HSE run on trigonal zinc oxide (ZnO) [#156] finished: clamped-ion dielectric permittivity ε(∞) = 3.75, optical refractive index = 1.94, birefringence Δn = 0.011, normal-incidence reflectivity from ε∞ = 0.102, electronic dipole polarizability = 2.70 Å³ per formula unit [measured: ZnO (P63mc): refractive index = 2.029 (at 589 nm); ZnO (wurtzite, P63mc): electronic permittivity = 3.75; ZnO (zincite, P63mc): size of the birefringence = 0.016 (at 589 nm, natural crystal, 99.63% ZnO)]
r²SCAN run on Y3CrS6 [Pnnm], at 300 K finished: median mean free path of heat-carrying phonons = 19 nm, median group velocity vg of the heat carriers = 2.8 km/s, median phonon scattering time for heat-carrying modes = 6.4 ps